Computed values

## CaAg2O4 in I41/a, Ca vacancy
r2SCAN with HSE06 band edges results
unpaired electrons (charge +2): 2
unpaired electrons (charge +1): 1
unpaired electrons (charge 0): 0.00
unpaired electrons (charge -1): 1
unpaired electrons (charge -2): 0.00

## ordered ZnSe0.875S0.125 in F-43m, No. 216, Se-on-Zn antisite defect, atomic position 16e: 0.62, 0.62, 0.62
r2SCAN with HSE06 band edges results
remark: further charges may be stable
unpaired electrons (charge +2): 0.00
unpaired electrons (charge +1): 1
unpaired electrons (charge 0): 0.00
unpaired electrons (charge -2): 0.00

## ordered Ga0.5Al1.5O3 in R-3, No. 148, O vacancy, 18f (0.0, 0.31, 0.13)
r2SCAN with HSE06 band edges results
remark: further charges may be stable
unpaired electrons (charge +2): 0.00
unpaired electrons (charge +1): 1
unpaired electrons (charge 0): 0.00

## alpha-germanium telluride in R3m, No. 160, substitutional Ta on the Ge site
r2SCAN+rVV10 with HSE06 band edges results
unpaired electrons (charge +3): 0.00
unpaired electrons (charge +2): 1
unpaired electrons (charge +1): 2
unpaired electrons (charge 0): 3
unpaired electrons (charge -1): 0.00
unpaired electrons (charge -2): 1

## Ba4 O10 Ti3 in Fmm2, No. 42, substitutional Nb on the Ti site, position 4a, x/a = 0, y/b = 0, z/c = 0.49
r2SCAN with HSE06 band edges results
remark: further charges may be stable
unpaired electrons (charge +1): 0.00
unpaired electrons (charge 0): 1

## stannite Cu2CdSiTe4 in I-42m, No. 121, Si-on-Cu antisite defect
r2SCAN+rVV10 with HSE06 band edges results
unpaired electrons (charge +3): 0.00
unpaired electrons (charge +1): 0.00
unpaired electrons (charge 0): 1
unpaired electrons (charge -1): 0.00

## CaHfS3 in Pnma, S vacancy, site 4c at 0.47 0.25 0.62
r2SCAN with HSE06 band edges results
remark: further charges may be stable
unpaired electrons (charge +2): 0.00
unpaired electrons (charge +1): 1

## WMoS4 in Amm2, S on Mo's site
r2SCAN+rVV10 with HSE06 band edges results
unpaired electrons (charge 0): 0.00
unpaired electrons (charge -1): 1
unpaired electrons (charge -2): 0.00

## Hg1 In4 P4 S1 in R3m, No. 160, Hg vacancy
r2SCAN+rVV10 with HSE06 band edges results
unpaired electrons (charge +2): 0.00
unpaired electrons (charge -1): 1
unpaired electrons (charge -2): 0.00

## calcium metavanadate in C2/m, No. 12, substitutional Mo on the vanadium site
r2SCAN with HSE06 band edges results
unpaired electrons (charge +1): 0.00
unpaired electrons (charge 0): 1

## tetragonal LaVO4 in I41/amd, interstitial O
r2SCAN with HSE06 band edges results
unpaired electrons (charge +3): 1
unpaired electrons (charge +2): 0.00
unpaired electrons (charge +1): 1
unpaired electrons (charge 0): 0.00
unpaired electrons (charge -2): 0.00

## Mg2 S4 Se1 Zn3 in I-4m2, No. 119, substitutional F on the Se site
r2SCAN with HSE06 band edges results
unpaired electrons (charge +1): 0.00
unpaired electrons (charge 0): 1
unpaired electrons (charge -1): 0.00

## Ca3 Hf4 O12 Sr1 in Pm, No. 6, substitutional F on the O site, site multiplicity 1, Wyckoff letter b, coordinates 0.09, 0.5, 0.49
r2SCAN with HSE06 band edges results
unpaired electrons (charge +1): 0.00
unpaired electrons (charge 0): 1
unpaired electrons (charge -1): 0.00

## Pt1 Se4 Te1 in C2/m, No. 12, substitutional Nb on the Te site
r2SCAN+rVV10 with HSE06 band edges results
unpaired electrons (charge +1): 0.00
unpaired electrons (charge -1): 2

## ordered Hf0.25Zr0.75O2 in P1, No. 1, O vacancy, position 1a, x/a = 0.34, y/b = 0.36, z/c = 0.4
r2SCAN with HSE06 band edges results
remark: further charges may be stable
unpaired electrons (charge +2): 0.00
unpaired electrons (charge +1): 1
unpaired electrons (charge 0): 0.00
unpaired electrons (charge -1): 1
unpaired electrons (charge -2): 0.00

## Bi1 Ga1 Te1 in Cm, No. 8, Bi vacancy, position 2a, x/a = 0, y/b = 0, z/c = 0
r2SCAN+rVV10 with HSE06 band edges results
unpaired electrons (charge +1): 0.00
unpaired electrons (charge 0): 1
unpaired electrons (charge -1): 0.00

## Cu1 La3 Se7 Si1 in P63, No. 173, substitutional Zr on the La site
r2SCAN+rVV10 with HSE06 band edges results
unpaired electrons (charge +1): 0.00
unpaired electrons (charge 0): 1

## Ga6 O14 Sr5 in P21/c, No. 14, Ga vacancy, atomic position 4e: 0.39, 0.06, 0.21
r2SCAN with HSE06 band edges results
remark: further charges may be stable
unpaired electrons (charge +3): 0.00
unpaired electrons (charge +2): 1
unpaired electrons (charge +1): 0.00
unpaired electrons (charge -1): 0.00
unpaired electrons (charge -3): 0.00

## Bi4 F13 K1 in I-4, No. 82, K-on-Bi antisite defect
r2SCAN with HSE06 band edges results
remark: further charges may be stable
unpaired electrons (charge -1): 1
unpaired electrons (charge -2): 0.00

## Al2 As4 Ca3 in C2/c, No. 15, substitutional La on the Ca site, 8f (0.12, 0.37, 0.98)
r2SCAN with HSE06 band edges results
remark: further charges may be stable
unpaired electrons (charge +1): 0.00
unpaired electrons (charge 0): 1

## Cl1 Ga1 Te1 in Pnnm, No. 58, substitutional N on the Te site
r2SCAN+rVV10 with HSE06 band edges results
remark: further charges may be stable
unpaired electrons (charge 0): 1
unpaired electrons (charge -1): 0.00

## orpiment (arsenic(III) sulfide), native As interstitial
r2SCAN+rVV10 with HSE06 band edges results
remark: further charges may be stable; From another starting structure this defect rearranged the whole cell, so a lower form exists, its energies are upper limits, and its levels may be wrong
unpaired electrons (charge +3): 0.00
unpaired electrons (charge +2): 1
unpaired electrons (charge +1): 0.00

## Pt1 Ru1 Sn2 Ta2 in I-42d, No. 122, substitutional C on the Sn site
r2SCAN with HSE06 band edges results
remark: further charges may be stable
unpaired electrons (charge +4): 0.00
unpaired electrons (charge +2): 2
unpaired electrons (charge 0): 0.00
unpaired electrons (charge -1): 1

## N3 W1 Y1 in P21/m, No. 11, N vacancy, atomic position 2e: 0.56, 0.25, 0.66
r2SCAN with HSE06 band edges results
remark: further charges may be stable
unpaired electrons (charge +3): 0.00
unpaired electrons (charge +2): 1
unpaired electrons (charge +1): 0.00